| Crystal | System | Theory | Remark | Harmonic wavenumber of the lowest mode in the band [cm-1] | Harmonic wavenumber of the highest mode in the band [cm-1] |
|---|---|---|---|---|---|
| bare Ru(0001) | band of the rock of CH3 bonded to N (mixed with the antisymmetric N-C stretch of CH3 bonded to N; the 2nd highest in wavenumber of 4 such; 13 modes per cell) at the reacting site after the step Ta(NMe2)5 → Ta(NMe2)4* + NMe2*, 1.0 nm² cell | r2SCAN+rVV10 | such values missed their lab check in r2SCAN+rVV10; the product may have lower forms | 1063 | 1140 |